First-principles data

- Co1 S1 Y2 (Cmcm, No. 63): r²SCAN+SOC magnetocrystalline anisotropy energy per unit volume 0.065 MJ/m³, magneto-crystalline anisotropy energy E_MCA 0.035 meV per magnetic atom
- Ni3Au2Zn4 (C2/m): r²SCAN electric field gradient V_zz at Au 12.7 ×10²¹ V/m², Au quadrupolar asymmetry parameter η_Q 0.42, magnitude of C_Q(Au) 168 MHz, max. NQR freq. (Au) 86.3 MHz
- 6H-perovskite NaBa3Ir2O9: r²SCAN magnitude of C_Q(Ir) 291 MHz, max. NQR freq. (Ir) 146 MHz
- Pca21 Bi2MoO6(120) on P3221 SiO2(10-10): r²SCAN+rVV10 work of separation W_sep 1.61 J/m^2, potential step due to the interface dipole -0.52 eV
- As4 Hg1 In4 Se1 (R3m, No. 160), Mn replacing In, 3a (0, 0, 0.6), allowed μ_i giving the lowest defect ΔH_f: r²SCAN+rVV10 with HSE06 band edges defect formation energy with E_F halfway between the VBM and CBM 1.18 eV
- RbNdMo2O8 (Pbcn), Mo on Nd's site: r²SCAN with HSE06 band edges zero-phonon transition energy for electron capture by the q = +2 defect 3.02 eV, relaxation energy E_rel (electron capture, initial charge +2) 1.00 eV, average vibrational quantum for electron capture by a centre of charge +2 69 meV, classical energy barrier to non-radiative electron capture by the defect in charge state +2 1.02 eV, emission peak energy for radiative electron capture in charge state +2 2.02 eV, PL FWHM (300 K, electron capture, initial charge +2) 0.66 eV
- C12H32Au2Cl8N2O6 (P-1, No. 2), 197Au Mössbauer spectrum: r²SCAN+rVV10 ΔE_Q(Au) 0.11 mm/s, electric field gradient V_zz at Au 1.01 ×10²¹ V/m², Au quadrupolar asymmetry parameter η_Q 0.55
- Ba2GdPuO6 (Fm-3m): r²SCAN calculated E_g 1.3 eV
- Ag3 Au1 In1 (Pnma, No. 62), 197Au Mössbauer spectrum: r²SCAN ΔE_Q(Au) -0.12 mm/s
- Ba3 Na1 O6 Ta1 (R-3c, No. 167), H interstitial, at the chemical potential limit most favorable to the defect: r²SCAN with HSE06 band edges defect formation energy with E_F halfway between the VBM and CBM 0.69 eV
- Cr1 Fe1 (Cmme, No. 67): r²SCAN+SOC iron orbital moment m_orb for S ∥ a 0.046 μ_B, m_orb(Fe) for M ∥ b 0.047 μ_B
- Al2 Pt3 Sc3 (P63/mcm, No. 193): r²SCAN electric field gradient V_zz at Pt 11.8 ×10²¹ V/m², Pt quadrupolar asymmetry parameter η_Q 0.05